Compound	Symmetry	Case	Method	Result
Rb2CdF2Cl2	I4/mmm	at 6 GPa	PET-MAD-S 1.6+D3(BJ) (machine-learned potential)	frequency of the lowest Γ-point optical mode (negative values denote imaginary frequencies) 63.61 cm-1
In4NPAs2	R3m, #160	+1% [1-100] uniaxial strain	HSE06	density of states within about 0.2 eV of the Fermi energy 0.053 states/eV per atom; strain energy 0.483 meV per atom; uniaxial stress (tension positive) 0.684 GPa
Al5N3P2	R-3m	-	PET-OMAD-S (machine-learned potential)	bulk modulus K 171 GPa
Sr2Ca2Zn2P2BiSb	Cm	-	HSE06	theoretical minimum vertical band gap 0.742 eV